1. interstitial O in amorphous InGaZnO4, at a site where it rests at charge 0 as a peroxide ion, with O bonded to In at 2.22 Å, and O bonded to Ga at 1.92 Å, Ga at 2.08 Å, In at 2.39 Å: r2SCAN meta-GGA (remark: a learned potential made the glass; not checked against measurements, and a related check on crystals missed; a single hole may be bound too weakly; one site in one model; a lower form exists; includes a lasting rearrangement of the glass) E_CBM - E(-1/-2) 0.99 eV, E(-1/-2) - E_VBM 0.55 eV